Calculated properties

Ba incorporated on the K sublattice in orthorhombic K₂Ag₂TiSe₄ (#21) (site fraction 1/8) was studied in r²SCAN, where its net magnetic moment of the simulation cell (spin only) equals 1 μ_B and its maximum site-projected spin moment equals 0.354 μ_B.
Sc substituting for Ti in Heusler TiPd2Al (Fm-3m) (1 in 8) was studied in r²SCAN+D3(BJ)-ATM+SOC, where its average DOS within approximately ±0.4 eV of the Fermi level equals 0.654 states/eV per atom.
Within r²SCAN-L, Sn substituting for Al in GaAl2C (P63/mmc) (1 in 36) (remark: doubtful: it includes the strain energy of another functional's geometry) is found to have a substitution energy of 1.80 eV.
Ta incorporated on the Zr sublattice in orthorhombic ZrTiMo₂Si₄ (#25) (site fraction 1/4) was studied in BEEF-vdW, where its substitution energy equals 0.11 eV.
Within OFR2, Sc3GeS2 (P-3m1) is found to have a formation energy per atom of -1.65 eV per atom.
Within r²SCAN+D3(BJ)-ATM, As substituting for P (next to 6 Rh and 3 Ti) in TiRhP (P31m) (1 in 9) is found to have an average DOS within approximately ±0.4 eV of the Fermi level of 0.600 states/eV per atom.
Within r²SCAN, Rh substituting for Sr in infinite-layer SrCuO2 (P4/mmm) (1 in 8) is found to have a unit-cell edge length c of 3.403 Å, a doped-site bond distance d_avg, averaged over the 8 nearest neighbours of 2.363 Å and a relative variation of the volume per atom of -2.074 %.
Within r²SCAN, Sb substituting for S (next to 1 Hg and 3 Zn) in Cd2HgZn3S6 (P3m1) (1 in 18) is found to have a unit-cell parameter a of 3.992 Å, a unit-cell edge length c of 19.92 Å, a doped-site bond distance d_avg, averaged over the 4 nearest neighbours of 2.612 Å and a relative variation of the volume per atom of 2.071 %.
The (1 0 1) face of tetragonal Sc₄ZrAg (#123) (film 9.3 angstroms in thickness) was studied in HSE, where its computed band gap equals 0.00 eV.
tetragonal PdPt₂Al (#123) was studied in GGA-PBEsol, where its volume equals 14.4 Å^3/atom.
The (11-20) face of rhombohedral La₂NiTiO₆ (#148) (film 5.6 angstroms in thickness) was studied in HSE (remark: not the ground state), where its maximum site-projected spin moment equals 1.697 μ_B.
orthorhombic lithium antimonide (Li₃Sb) (#71) was studied in evGW@r²SCAN, where its computed band gap equals 1.48 eV. As measured, Li3Sb (hexagonal, P63/mmc) has a band gap of 1.0 eV (n-type).
The (100) surface of AgCu (P4/nmm) (8.5 Å film) was studied in HISS, where its computed band gap equals 0.00 eV.
Within r²SCAN+SOC, the (1 1 0) face of orthorhombic W₂PtPd₃ (#25) (film 6.8 angstroms in thickness) is found to have a WF of 5.14 eV.
Within PET-MAD-S 1.6 (machine-learned potential), hexagonal Ba₂AuCuAs₂ (#187) is found to have a min. optical phonon freq. at Γ (imag. as negative) of 59.09 cm⁻¹.
Within r²SCAN, a neutral Ge vacancy (site 6 of 11) in Sn4Ge11Si (P3m1) (48-atom cell) is found to have a mean outward NN displacement Δr around the defect of -0.237 Å and a maximum host-atom displacement of 0.310 Å.